DFT results

CsO (#139) by r²SCAN+U → maximum on-site magnetic moment 0.90 μB, μ0M 0.00 T, ferromagnetic stabilization energy relative to the lowest competing magnetic order -40 meV per magnetic atom